Calculated properties

Calculations on Ga migration by the interstitial mechanism in W2N (space group I41/amd) with DFT-r2SCAN yield a Bader charge on Ga in the most stable configuration of -0.53 e, a magnetic moment of Ga in the lowest-energy state of 0 μB, a relaxation volume Ω_rel of the lowest-energy state of 23.2 Å³, a nearest gallium-tungsten separation in the lowest-energy state of 2.33 Å and a nearest gallium-nitrogen separation in the lowest-energy state of 2.88 Å.

With PBEsol on HSE06 geometries, we obtain for the Pt_Si defect in beta-SiC (3C polytype, charge +1, spin 1/2, about C1 symmetry, nucleus: C with 4 Si at 1.88 to 1.89 Å, 4.76 Å from the atom with the most spin, mean of 2 alike) an isotropic ¹³C hyperfine coupling constant of 18.2 MHz, a ¹³C anisotropic hyperfine parameter b (A∥ = a + 2b) of 2.61 MHz and a spin density integrated over the atom's Voronoi cell of 0.026 electrons.

Calculations on orthorhombic Pmc2₁ MgZnO2 with F at 1.3×10²¹ cm⁻³ on 3.12% of O sites (ordered alloy, periodic array of neutral dopants, site beside 2 Mg and 2 Zn, at the undoped r2SCAN lattice, site symmetry m, no spin-orbit coupling) with HSE06 on r²SCAN geometries (remark: this method missed its lab check; another form is close in energy, and other methods may prefer it) yield an a-axis optical effective mass of the pure host with the Fermi level rigidly shifted to give the same electron density of 0.480 m_0, an electron optical effective mass along b from the rigid bands of the pristine host at equal carrier density of 0.496 m_0 and an electron optical mass parallel to c for the rigid-band host at equal carrier concentration of 0.488 m_0.

With DFT-HSE06, we obtain for a Mg_Hf-Nb_Hf pair in monoclinic HfO2 (space group P2_1/c, no. 14) (charge -2, spin 1/2, about C1 symmetry, nucleus: Hf with 7 O at 2.05 to 2.25 Å, 3.39 Å from the atom with the most spin) (remark: hardly checked against measurements for such a metal; the isotropic part lacks core polarization) a smallest-magnitude principal value of the ¹⁷⁷Hf hyperfine tensor of 4.36 MHz, a ¹⁷⁷Hf A-tensor eigenvalue of intermediate magnitude of 5.11 MHz and a hafnium-177 hyperfine interaction tensor eigenvalue farthest from zero of 6.32 MHz.

With PBE0-D3(BJ)//ωB97X-D3(BJ), we obtain for the gas-phase ion-pair formation e⁻ + Sc(NH2)(OEt)2 → Sc(OEt)2⁺ + NH2⁻ + e⁻ (remark: not checked against measurements) a 0 K thermochemical threshold energy of 9.16 eV.

With DFT-r2SCAN, we obtain for Cr on La's site in hexagonal La2O3 (space group P-3m1) (net spin 2 μB at charge +1 and 3 μB at charge 0) (remark: the host also self-traps holes; such energies were too low in their lab check) a vertical PL energy, valence band hole captured by the defect at q = 0 of 1.04 eV and a Franck-Condon photoionization energy for hole release from charge +1 of 3.83 eV.

With TASK, we obtain for O vacancy in the vicinity of the a-HfO2/a-La2O3 interface (5.7 Å into the amorphous La2O3 from interface 1, at a site bonded to 4 La) (remark: one site in one model; a metastable level in HSE06; the defect moves or rebonds away from this site; a nearby site is lower; a lower state of another sort isn't counted; not converged with the cell's size; a lower structure may be missing; the same calculation in HSE06 missed its lab check) a +2/+1 trap level above the valence band edge of amorphous La2O3 of 3.74 eV.

With DD-RSH-CAM, we obtain for the Mo_i defect in InAlP2 (space group P-4m2, no. 115) (remark: a lower state may be missing; this method missed its lab check on levels) an emission bandwidth at room temperature for hole capture by a center of charge 0 of 0.25 eV.

With DFT-r2SCAN, we obtain for an O atom (bonded to 3 Ga; to 1 In and 3 Ga without the defect; 3.71 Å from the defect) at an O vacancy with one H 4.3 Å away (charge +1; as H on metal; the missing O was bonded to 3 Ga and 1 Zn; the metals nearest to the vacant site are Ga at 2.1 Å, Zn at 2.2 Å, Ga at 2.4 Å, Ga at 2.5 Å and Ga at 3.1 Å) in InGaZnO4 in a low-density amorphous state at 5.53 g/cm³ (remark: not checked against measurements; a learned potential made the glass; the structure isn't a minimum in HSE06; without the cell's charged background, about 0.2 eV higher per unit of positive charge; with the core hole its sign may differ) an initial-state O 1s core-level shift (CLS) from the mean O binding energy in the defect-free film of -0.42 eV and an initial-state chemical shift of the O 1s XPS binding energy from the same atom's defect-free value of -0.57 eV.

With DFT-HSE06, we obtain for the Cl_O defect in a-Ga-Zn-O (Ga/Zn = 1/5) (at an O site originally bonded to Zn at 1.82 Å, Zn at 2.05 Å, Zn at 2.12 Å, Zn at 2.18 Å) (remark: a learned potential made the glass; not checked against measurements; one site in one model; includes a lasting rearrangement of the glass) a reaction energy E_r for occupying the vacant O site from ½Cl2 (charge state going from 0 to +1, electron chemical potential at the CBM, negative if downhill) of -2.76 eV and a reaction energy E_r for occupying the vacant O site from ½Cl2 (charge state going from +2 to +1, electron chemical potential at the CBM, negative if downhill) of -3.27 eV.

With B2GP-PLYP-D3(BJ)//ωB97X-D3(BJ), we obtain for the gas-phase dissociative electron attachment e⁻ + Hf(NMe2)3(NSi2H6) → Hf(NMe2)2(NSi2H6)⁻ + NMe2 (remark: not checked against measurements) a 0 K thermochemical threshold energy of 3.66 eV.

With r²SCAN+rVV10, we obtain for the removal of one surface atom as Ta(g) on tantalum (110) surface, bare before adsorption, with 13.0 × 10¹⁴ O atoms/cm² adsorbed (0.92 nm² cell) (remark: not checked against measurements; an upper bound) a removal energy at the easiest site found, with any ligands taken from the surface of 8.43 eV.

With r²SCAN on HSE06 geometries, we obtain for a Ti_Hf-V_O pair in hafnon (HfSiO4) (charge +1, spin 1/2, about Cs symmetry, nucleus: O with 1 Si at 1.62 Å, 1 Hf at 2.09 Å and 1 Ti at 2.16 Å, 2.16 Å from the atom with the most spin, mean of 2 alike) (remark: the sign means little, as η is near 1) a ¹⁷O quadrupolar coupling constant C_Q of -2.52 MHz.

With rev-vdW-DF2, we obtain for Ru(C2H5)Cp(CO)2 adsorbed on Ru(0001) precovered with 10.1 O per nm² (1.59 nm² cell) a closest O(ads)–Ru(surf) contact of 2.14 Å.

With LAK on r²SCAN geometries, we obtain for an O atom (bonded to 4 In at 2.05 to 2.20 Å) in a-InGaZnO (In:Ga:Zn = 2:1:2) (defect-free, quenched sample 7) (remark: such values missed their lab check; a learned potential made the glass) a ¹⁷O quadrupolar coupling constant C_Q of -2.15 MHz.

With transition-state theory on ωB97M-V//r²SCAN+rVV10 with a CCSD(T) cluster correction, we obtain for the reaction Si-H* + SiH3(NiPr2) → Si-SiH3* + HNiPr2 (ligand exchange on a hydrogen-ended surface) on Si(110) terminated by one H atom per outermost Si atom (1.25 nm² cell) (remark: not checked against measurements) a log10 of the rate constant in s⁻¹ from the adsorbed state at 100 °C of -6.1, a log10 of the rate constant in s⁻¹ from the adsorbed state at 200 °C of -2.2, a log10 of the rate constant in s⁻¹ from the adsorbed state at 300 °C of 0.2 and a log10 of the rate constant in s⁻¹ from the adsorbed state at 400 °C of 2.0.

Calculations on B1-phase GaN with Sr occupying 4.17% and Ti occupying 4.17% of cation sites (stress-free, one quasi-random Ga44Sr2Ti2N48 cell) with HSE06 on r²SCAN+rVV10 geometries (remark: this method missed its lab check) yield a computed E_g (counting any defect levels) of 1.83 eV.

With rev-vdW-DF2, we obtain for bond scission in SiBr3Cl* yielding SiBr3* + Cl* on hexagonal MoSi2(10-11) terminated by Si atoms (remark: this method missed its lab check; the surface itself rearranges) a transition-state energy relative to the adsorbed reactant of 0.83 eV and a transition-state energy relative to the gas-phase reactant of 0.31 eV.

Calculations on the reaction AlH(CH3)2* → Al(CH3)2* + H* on Al-terminated Al3Ta(110) precovered with 3.6 N(CH3)2 per nm² (1.4 nm² cell) with RPBE//rev-vdW-DF2 (remark: the layer rearranges into a higher form than its reference, and a lower one may exist) yield a reverse activation energy relative to the separately adsorbed products of 0.82 eV.

With rev-vdW-DF2 with spin-orbit coupling, we obtain for a 6-layer stack of BN in Ab Bc Ca Ab Ca Ab stacking (sites lettered from the bottom, anions in capitals) (remark: not checked against measurements) a wavefunction weight on layer 5 from the bottom at the conduction band edge E_c of 13 % and a wavefunction weight on layer 6 from the bottom at the conduction band edge E_c of 3 %.

With optB88-vdW//rev-vdW-DF2, we obtain for the surface reaction CH3CH2I_ads → C2H5_ads + I_ads on Mo(110) with 2.9 × 10¹⁴ cm⁻² of preadsorbed (CH3)3CN (1.75 nm² cell) (remark: the same calculation in rev-vdW-DF2 missed its lab check on clean surfaces' barriers; any barrier to entering the layer is left out) a transition-state energy relative to the gas-phase reactant of -0.73 eV.

With r²SCAN-D4/SMD//B3LYP-D4, we obtain for the Si-N bond-breaking step in wet etching of SiCN (modeled by the SiF3-N(CH3)SiH3 cluster) by liquid water (3 further explicit waters, in pure water, associative path) (remark: this method missed its lab check) a Gibbs free energy of the reactant complex relative to the separated reactants at 25 °C of 21.9 kJ/mol, a Gibbs free energy of the first transition state (Si-O bond formation) relative to the separated reactants at 25 °C of 37.2 kJ/mol, a G(first intermediate, adduct) − G(separated reactants) at 25 °C of 6.5 kJ/mol, a Gibbs free energy of the second transition state (H transfer) relative to the separated reactants at 25 °C of 36.9 kJ/mol, a G(INT2, adduct) − G(separated reactants) at 25 °C of -27.2 kJ/mol and a Gibbs energy ΔG of the post-reactive complex relative to the reactants at infinite separation (25 °C) of -67.4 kJ/mol.

With PBE0-D3(BJ) on r²SCAN+rVV10 geometries, we obtain for the reaction Si-N + HCl → Si-Cl + H-N of one molecule with one Si-N bond in hydrogenated amorphous silicon carbonitride (SiCN:H) with 21% H (modelled as Si46N32C26H28) (at one 1.79 Å bond picked for a low product, with the attacked Si bonded to 1 H and 3 N, and the leaving N to 3 Si at angles of 89° and 120° to the bond) (remark: the glass is a bond-switching model; this glass's gap and easiest reactions may be those of defects) a computed E_g (Γ point, unreacted cell without the molecule) of 3.19 eV, a computed zone-center band gap of the supercell with the intact molecule next to the reaction site of 3.22 eV and a computed HOMO–LUMO gap of the product cell at Γ of 3.28 eV.

With optB88-vdW//rev-vdW-DF2, we obtain for the reaction Rh(C2H4)2(Cp)* → Rh(C2H4)2* + (Cp)* on Rh(111) precovered with 10.2 O per nm² (1.57 nm² cell) (remark: the same calculation in rev-vdW-DF2 missed its lab check on clean surfaces' barriers; the barrier may be too high, as the path starts above the reactants' lowest state; DFT didn't follow the whole path) a transition-state energy relative to the gas-phase reactant of 0.03 eV.